Formula	Symmetry	System	Functional	Remark	Result
monoclinic hafnium oxide	-	V_O–Ba_Hf, on the O site with 3 Hf neighbours at a mean 2.08 Å, net spin 0 μB at charge +2 and 1 μB at charge +1	r²SCAN	one charge is never the lowest (negative U); one vibration describes it poorly; such values missed their lab check	effective mode energy in charge state +2, one-dimensional +2/+1 configuration coordinate 51 meV; effective mode energy in charge state +1, one-dimensional +2/+1 configuration coordinate 27 meV
gallium nitride (GaN)	-	Mg_Ga–Be_Ga, net spin 0 μB at charge 0 and 1 μB at charge -1	DD-r2SCAN	one charge is never the lowest (negative U); the spin is unsure; one vibration describes it poorly; such values missed their lab check	effective mode energy in charge state 0, one-dimensional 0/-1 configuration coordinate 49 meV; electron–phonon coupling strength (Huang–Rhys factor) in charge state -1, from the geometry of charge state 0 62; effective mode energy in charge state -1, one-dimensional 0/-1 configuration coordinate 55 meV
3C-silicon carbide	F-43m	Be_Si center, net spin 2 μB at charge 0 and 1 μB at charge -1	r²SCAN	the spin is unsure; such values missed their lab check	effective mode energy in charge state 0, one-dimensional 0/-1 configuration coordinate 38 meV; Franck–Condon shift dFC in charge state -1, from the geometry of charge state 0 0.31 eV; electron–phonon coupling strength (Huang–Rhys factor) in charge state -1, from the geometry of charge state 0 4.0; effective mode energy in charge state -1, one-dimensional 0/-1 configuration coordinate 68 meV
bixbyite indium oxide	-	F_i center, net spin 2 μB at charge +1 and 1 μB at charge 0	HSE	the same atoms are lower as another defect; such values missed their lab check	effective mode energy in charge state +1, one-dimensional +1/0 configuration coordinate 22 meV; Franck–Condon shift dFC in charge state 0, from the geometry of charge state +1 0.99 eV; electron–phonon coupling strength (Huang–Rhys factor) in charge state 0, from the geometry of charge state +1 31; effective mode energy in charge state 0, one-dimensional +1/0 configuration coordinate 27 meV; PL FWHM (0 K, electron capture, initial charge +1) 0.47 eV